1. rock salt magnesium monoxide, complex formed by Li at the Mg position and Na at the Mg position (LiMg–NaMg), charge 0, spin 1, about C2v symmetry, nucleus: Li with 4 O at 1.96 to 2.11 Å, part of the defect, 2.4 Å from the atom with the most spin: HSE06 (remark: HSE06, which gave the structure, may spread the hole too far) isotropic HFCC of ⁷Li -4.07 MHz, ⁷Li dipolar hyperfine coupling T (A∥ = a_iso + 2T) -0.71 MHz, ⁷Li quadrupolar coupling constant C_Q -0.12 MHz, integrated spin magnetization in the atom's Voronoi volume -0.001 electrons, atomic s spin population ρ_s (PAW sphere) -0.001 electrons, N_p↑ − N_p↓ in the atom's PAW sphere -0.001 electrons
2. cleavage of the Ge–O bond by H3PO4 in water for the Ge(OH)F2-OSiH3 cluster model of oxidized SiGe, plus 3 explicit H2O, etchant conc. 1 M, proceeding associatively: ωB97M-V/C-PCM//B3LYP-D4 (remark: this method missed its lab check) maximum Gibbs energy rise from the reactants or any on- or off-path minimum to a later transition state at 25 °C 33.3 kJ/mol, log₁₀(k_TST/s⁻¹) per bond (25 °C, [etchant] = 1 M) 7.0
3. encounter complex in the gas-phase protolytic reaction of Ga(C2H5)2(OH) with H2O yielding Ga(C2H5)(OH)2 and C2H6, spin singlet: ωB97M-V//ωB97X-D3(BJ) (remark: not checked against measurements) ΔH(298 K) relative to separated reactants -53.0 kJ/mol
4. wurtzite-type ZnO with lithium substituted on 25% and aluminum on 25% of the cation sites, fully relaxed, one Zn24Li12Al12O48 SQS, uniform switching through the layered hexagonal (P6_3/mmc) structure: r²SCAN+rVV10 (remark: not checked against measurements) polarisation switching barrier 60.3 meV per formula unit, energy offset of the reversed-polarization state from the starting state, without dopant migration 3.0 meV per formula unit, P_sp (half the switching charge along c) 86.0 μC/cm2
5. WN (tungsten mononitride) in Pm-3m, interstitial Ar (Ar_i) diffusion, at the highest saddle point of the 3D migration path, Ar with 6 N and 5 W neighbors and host N off-site, while at the energy minimum Ar displaces one N and sits on its site: r2SCAN minimum Ar-N distance 2.29 Å, minimum Ar-W distance 2.56 Å, off-center displacement of Ar from the vacancy at the nearest ideal N site 1.47 Å
6. ordered Hf0.5Zr0.5O2 in Pc, complex formed by Al at the Zr position and C at the O position (AlZr–CO), polar orthorhombic phase, Hf and Zr in alternate (001) planes, charge 0, spin 1/2, on the O site with 1 Hf and 2 Zr at a mean 2.11 Å, about C1 symmetry, nucleus: Zr with 7 O at 2.11 to 2.29 Å, 3.09 Å from the atom with the most spin: r²SCAN on HSE06 geometries ⁹¹Zr quadrupole coupling constant C_Q 15.2 MHz, integrated spin magnetization in the atom's Voronoi volume 0.010 electrons
7. zero-bias MIM junction of FE Hf0.5Zr0.5O2(001) (Pca2_1) with W(110) on both sides, 8 cation planes thick, ordered alloy, bcc W strained to fit the film, abrupt single-domain model, polarization counted from cubic fluorite, with Ru in place of the metal of the electrode's first plane at its top interface, polarized away from the top interface, planes counted from the interface that the polarization points away from: r²SCAN+rVV10 (remark: not checked against measurements) DOS at the Fermi level in cation layer 1 0.066 per eV per cation, DOS at the Fermi level in cation layer 2 0.0041 per eV per cation, DOS at the Fermi level in cation layer 3 0.00027 per eV per cation, DOS at the Fermi level in cation layer 4 1.9e-05 per eV per cation, DOS at the Fermi level in cation layer 5 5.1e-05 per eV per cation, DOS at the Fermi level in cation layer 6 0.00062 per eV per cation
8. near-interfacial O_i defect in an a-HfO2/a-In2O3 stack, 2.3 Å deep in the a-In2O3 layer measured from interface 2, with bonds to 1 In and 1 O when charged +2, and to 3 In when charged -2: r2SCAN (remark: one site in one model; one charge is only metastable; the glass itself may hold the carrier; the defect moves or rebonds away from this site; not converged with the cell's size; its depth differs with its charge; the same calculation in HSE06 missed its lab check) E_t − E_v (0/-1), a-In2O3 1.31 eV, E_t − E_v (0/-2), a-In2O3 1.23 eV, E_t − E_v (-1/-2), a-In2O3 1.14 eV
9. gaseous BeI, name: beryllium monoiodide: binary-encounter-Bethe (BEB) theory on G0W0 levels//ωB97X-D3(BJ) (remark: not checked against measurements) electron collisional ionisation rate coefficient in a Maxwellian plasma with kT_e = 2 eV 5.3e-16 m³/s, electron collisional ionisation rate coefficient in a Maxwellian plasma with kT_e = 3 eV 3.6e-15 m³/s, electron collisional ionisation rate coefficient in a Maxwellian plasma with kT_e = 5 eV 1.9e-14 m³/s, electron collisional ionisation rate coefficient in a Maxwellian plasma with kT_e = 10 eV 7.6e-14 m³/s
10. corundum (aluminum(III) oxide), complex formed by Ga at the Al position and a missing O atom (GaAl–VO), charge +1, spin 1/2, about C1 symmetry, nucleus: Al with 5 O at 1.78 to 1.96 Å, 2.88 Å from the atom with the most spin: DD-PBE0 on HSE06 geometries (remark: this charge is never the stable one; the isotropic part lacks core polarization) a_iso(²⁷Al) 12.4 MHz, b(²⁷Al) = (A_∥ − A_iso)/2 4.02 MHz
11. a-InGaZnO (In:Ga:Zn = 3:1:1), O atom (bonded to 4 In; 3.08 Å from the defect) at interstitial H (charge +1; as a hydroxyl; nearest metals In at 2.6 Å, Ga at 2.7 Å, In at 2.7 Å, In at 2.8 Å and In at 2.8 Å): r2SCAN (remark: not checked against measurements; a learned potential made the glass; without the cell's charged background, about 0.2 eV higher per unit of positive charge; with the core hole its sign may differ) O 1s binding energy shift in the initial-state approximation, relative to the O mean in the pristine film 0.37 eV, initial-state O 1s core-level shift (CLS) from the same atom's binding energy in the pristine structure 0.08 eV
12. barium and tantalum co-doped tetragonal-phase Hf0.5Zr0.5O2 (P42/nmc), at 3.12% and 6.25% of cation sites, respectively, fully relaxed, single Zr15Hf14Ta2BaO64 SQS: r2SCAN (remark: the same calculation in r2SCAN+rVV10 missed its lab check; the tetragonal cell is distorted, and is tetragonal only on average) average clamped static dielectric constant 40.7, lowest eigenvalue of the clamped static dielectric tensor 19.3, middle eigenvalue of the static dielectric tensor at fixed strain 44.6, largest principal static ε_r at constant strain 58.2
13. regular As-As bond with added NH near the interface of Al2O3 on As-terminated GaAs(001), 1.0 Å deep in GaAs, interface 1, top As-terminated GaAs(001)/Al2O3 interface: r2SCAN (remark: one site in one model; a lower structure may be missing; the passivant doesn't stay bonded at the defect; includes a wider rearrangement of the stack; not checked against measurements) NH binding energy (positive = bound) vs. the free radical, charge state -1 before and after 5.05 eV, energy released on binding a free NH radical, E_F at the VBM of GaAs 3.83 eV, binding energy of NH relative to the free radical (positive = bound), Fermi energy at the GaAs gap centre 4.58 eV, E_b (positive = bound) vs. free NH radical, E_F = E_CBM of GaAs 5.44 eV
14. BaZrO3 (perovskite, 8 f.u.) with Nd-for-Ba substitution (×2) and Ba vacancy (×1), lowest-energy configuration found, zero stress, Pmm2, pseudocubic axes a ≤ b ≤ c: PBEsol (remark: not checked against measurements) lattice parameter a 4.131 Å, unit-cell edge length b 4.131 Å, c-axis length 4.139 Å, V_f.u. 70.63 Å^3, average bond angle at anions shared by neighboring octahedra 162.5 deg
15. a-Ga-Zn-O (cation ratio Ga:Zn = 2:1), Zn atom (bonded to 4 O; 3.84 Å from the defect) at an O vacancy holding one H (charge +1; as H on metal; the missing O was bonded to 2 Ga and 1 Zn; nearest metals Ga at 1.8 Å, Zn at 2.1 Å, Ga at 2.7 Å, Ga at 3.6 Å and Ga at 3.6 Å): r2SCAN (remark: not checked against measurements; a learned potential made the glass; without the cell's charged background, about 0.2 eV higher per unit of positive charge; with the core hole its sign may differ) Zn 1s binding energy shift in the initial-state approximation, relative to the Zn mean in the pristine film -0.01 eV, initial-state Zn 1s core-level shift (CLS) from the same atom's binding energy in the pristine structure -0.06 eV
16. BaF2 (barium difluoride) in Fm-3m, cubic fluorite phase, [110] tensile loading, zero lateral and shear stresses: r2SCAN lateral strain normal to both the tensile axis and [001] at 15% elongation -3.7 %
17. the gas-phase dissociative ionization e⁻ + LaH(tBu)2 → La(tBu)2 + H⁺ + 2 e⁻: PBE0-D3(BJ)//ωB97X-D3(BJ) (remark: not checked against measurements) 0 K thermochemical threshold energy 16.42 eV
18. B1-TaN(111)/fcc-Cu(111) interface with N-terminated TaN, lower crystal first, 9:13 ratio of surface cells, max. strain 1.2%, 14° between close-packed directions of adjacent crystals: PBEsol (remark: the same calculation in r2SCAN missed its lab check; an idealized interface; a layer is distorted or partly rebuilt; this functional has a lower form; counted to the lower form of the bare face) work of adhesion between TaN (bottom) and Cu (top) 1.19 J m-2
19. amorphous In-Ga-Zn oxide (In:Ga:Zn = 1:2:1), O atom (bonded to 2 Ga and 1 Zn; 3.49 Å from the defect) at interstitial H (charge -1; as a hydroxyl; nearest metals Zn at 2.3 Å, Zn at 2.4 Å, Ga at 2.6 Å, Zn at 2.8 Å and Ga at 3.1 Å): HSE06 on r²SCAN geometries (remark: such values missed their lab check; a learned potential made the glass; metals trap two of the electrons, and in HSE06 such forms are almost never as stable as charge +1) oxygen-17 quadrupolar coupling C_Q 4.26 MHz
20. pristine rhodium (111) substrate, C atom (in C4CrO4; bonded to O and Cr, and to Rh of the surface; C-O 1.17 Å, C-Cr 2.02 Å, C-surface Rh 2.03 Å) of reacted Cr(CO)6 (split into C4CrO4 (on Rh) and 2 × CO (on Rh)), coverage = 1.01/nm2: r²SCAN ΔSCF on r²SCAN+rVV10 geometries (remark: not checked against measurements; other products may be lower) C 1s CLS with the bare substrate's work function added, vs. gaseous Cr(CO)6 (C site bonded to O and Cr) -3.37 eV, initial-state part of the C 1s shift (relative to C bonded to O and Cr in gaseous Cr(CO)6, after adding the adsorbate-free surface's work function) -0.44 eV, final-state (screening) part of the C 1s shift (relative to C bonded to O and Cr in gaseous Cr(CO)6, after adding the adsorbate-free surface's work function) -2.93 eV
21. TaS3 (tantalum trisulphide) in C2/m, r²SCAN geometry, b < c < a setting: r²SCAN with spin–orbit coupling + Boltzmann transport with a constant mean free path (remark: not checked against measurements; without dispersion, so weakly bound layers or chains may lie too far apart) three-axis average of the transverse orbital MR at a field-mean free path product of 100 T nm 1.9 %, three-axis average of the transverse orbital MR at a field-mean free path product of 1000 T nm 110 %, longitudinal orbital MR (three-axis average, field × mean free path = 100 T nm) 1.8 %, longitudinal orbital MR (three-axis average, field × mean free path = 1000 T nm) 61 %
22. m-HfO2(-111) surface, modified from bare by replacing O with 2 F (1.5 nm⁻²), recoil ejection of HfF from the surface, whole HfF group kicked away from the surface along its normal, ligands shared with neighbours included, 6 Hf-O and 1 F-Hf surface bonds, Hf 1.93 Å below the topmost atom, 1.31 nm² slab cell at 0 K: r²SCAN molecular dynamics (remark: not checked against measurements) estimated kinetic energy of outward center-of-mass motion of escaped HfF2O2 for a recoil of 25.41 eV 1.05 eV, estimated kinetic energy of outward center-of-mass motion of escaped HfF2O2 for a recoil of 30.34 eV 6.69 eV
23. Ta2N (tantalum heminitride) in P-31m, interstitial Mg (Mg_i) diffusion: optB86b-vdW on r²SCAN geometries (remark: not checked against measurements) migration barrier within the (001) plane 1.08 eV, activation energy for migration in three dimensions 1.28 eV, solution energy at the highest saddle point, relative to bulk Mg 8.93 eV
24. ZrSi2 (zirconium disilicide) in Cmcm, freestanding (010) thin film (t = 3.22 nm), 21 atomic planes, Si termination top and bottom, bulk-truncated d_12(Si–Zr) = 2.14 Å, 300 K, I ∥ [100]: RPBE on rescaled r²SCAN geometries (remark: not checked against measurements) ballistic Landauer conductance per unit width at μ − E_F = -0.2 eV 15.6 G₀/nm, ballistic Landauer conductance per unit width at μ − E_F = -0.1 eV 15.0 G₀/nm, ballistic Landauer conductance per unit width at μ − E_F = +0.1 eV 15.7 G₀/nm, ballistic Landauer conductance per unit width at μ − E_F = +0.2 eV 17.4 G₀/nm
25. hydroxylated wurtzite ZnO(10-10), with 3.0 terminal OH, 3.0 bridging OH and 3.0 H2O per nm², surface O atom (bonded to H and Zn, and to In of the adsorbate; accepting an H bond from O; 0.1 Å above the adsorbate-free surface's top heavy atom) beside the adsorbed product of the step O-H* + InMe3 → O-InMe2* + CH4, coverage 0.75 per nm²: r²SCAN on r²SCAN+rVV10 geometries (remark: the product may have lower forms) ground-state Bader charge of O -1.29 e, Bader atomic charge q(O) in the core-hole final state, hole charge counted -1.00 e
26. dissociation of adsorbed SiH3Cl into adsorbed SiH3 and Cl on CO-precovered Co/Si-terminated CoSi(100) (3.4 CO/nm²), 1.17 nm² of surface per periodic cell: optB88-vdW//rev-vdW-DF2 (remark: not checked against measurements; it may split as it lands) surface reaction energy ΔE, each adsorbate in its own cell -0.03 eV
27. N_O substitutional defect near the amorphous SiO2–amorphous InGaZnO4 interface, model 2, within non-crystalline InGaZnO4, 3.5 Å from interface no. 1: TASK (remark: one site in one model; shallow levels aren't counted; includes a wider rearrangement of the stack) stable charge state at the VBM of amorphous InGaZnO4 5 e
28. reaction SiH4* + F* → SiH3* + HF* on Si-terminated PtSi(011) (axes b < a < c) precovered with 5.1 F per nm², 1.58 nm² of surface per periodic cell: rev-vdW-DF2 (remark: the barrier may be too high, as the path starts above the reactants' lowest state) stretched Si-H bond length in the TS geometry (bond breaking) 2.21 Å, d(H–F) at the transition state for the incipient bond 1.75 Å, ν‡ (magnitude of the imaginary frequency, fixed slab) 156 cm⁻¹, net Bader charge on the adsorbate in the activated complex -0.03 e, zero-point energy contribution to the forward activation barrier -0.05 eV
29. amorphous Ga-Zn oxide (Ga:Zn = 5:1), Ga atom (bonded to 4 O at 1.79 to 1.87 Å), defect-free, quenched sample 8: HSE06 on r²SCAN geometries (remark: such values missed their lab check; a learned potential made the glass; the sign means little, as η is near 1) quadrupole interaction constant C_Q of the ⁷¹Ga nucleus -15.8 MHz
30. MeOH adsorbed on GaN(10-10), with one OH on each top Ga and one H on each top N, coverage 1.01 per nm², intact: r²SCAN+rVV10 net atoms-in-molecules (Bader) charge on the adsorbate -0.02 e, ΔE_vac on adsorption -0.23 eV
31. amorphous SiO2 with 4.1 OH per nm², reaction (O)2GaMe* + H2O → (O)2Ga(OH)* + CH4 (co-reactant's ligand exchange; following O-H* + GaMe3 → O-GaMe2* + CH4 and then O-H* + O-GaMe2* → (O)2GaMe* + CH4; the grafted Ga is bonded to two O of the surface), 1.45 nm² cell: r²SCAN+rVV10 (remark: not checked against measurements; one patch of a glass that a learned potential made) energy of adsorption of the unreacted species (exothermic taken as negative) -1.09 eV, E_rxn (non-interacting reactants to non-interacting products) -0.65 eV, reaction energy from isolated reactants to adsorbed products (before desorption) -0.80 eV, gaseous product desorption energy 0.14 eV
32. p(2×1)-O/W(110) (0.5 ML, threefold hollow), N atom (in C6H18HfN3; bonded to 2 C and Hf, and to W of the surface) of the adsorbed product of the step Hf(NMe2)4 → Hf(NMe2)3* + NMe2*, coverage = 0.88/nm2: RPBE ΔSCF on r²SCAN+rVV10 geometries (remark: not checked against measurements; the product may have lower forms) vacuum-referenced N 1s binding-energy shift (work function of the adsorbate-free surface added) vs. N bonded to 2 C and Hf in gas-phase tetrakis(dimethylamino)hafnium 0.35 eV